Crystal  Space group  Case  Theory  Remark  Result  experiment
trigonal ordered CdS₀.₂₅Se₀.₂₅Te₀.₅  P3m1  P3m1 configuration, 30% heteroatomic pairs  SevenNet-l3i5 (machine-learned potential)  -  formation enthalpy -0.52 eV per atom  -
BrGe₂P  -  2D sheet, uniaxial ε = +2.4% along the shortest lattice translation  PBE  -  CBM effective mass 0.18 m0  -
monoclinic ordered Mg₀.₇₅Zn₀.₂₅O  Cm  -  r2SCAN  doubtful: it includes the strain energy of another functional's geometry  formation enthalpy -2.64 eV per atom  -
monoclinic ordered Si₀.₂₅Ge₀.₇₅O₂  C2  +2% uniaxial deformation along [010]  r2SCAN  -  lattice parameter a 7.013 Å; unit cell dimension b 7.183 Å; unit-cell parameter c 7.007 Å; ρ 3.518 g/cm^3; average distance from each atom to its closest neighbor 1.694 Å; distance from oxygen to the closest atom in its first coordination shell 1.622 Å  -
black arsenic  -  -  LDA  -  density of states within about 0.4 eV of the Fermi energy 0.130 states/eV per atom  -
Co  Fm-3m  -  WC  -  magnetic moment per atom 1.55 μ_B/atom  saturation moment per atom = 1.7 μB (fcc, approximate value)
hexagonal SeTeW  P6₃mc  biaxial ε_∥ = +1.5%, (0001) plane  PET-OMat-S+D3(BJ) (machine-learned potential)  -  cell volume per atom 22.6 Å^3/atom  -
tetragonal Al₂NbO₆Sr  I4̄2m  -  PBE  doubtful: it includes the strain energy of another functional's geometry  formation enthalpy -2.61 eV per atom  -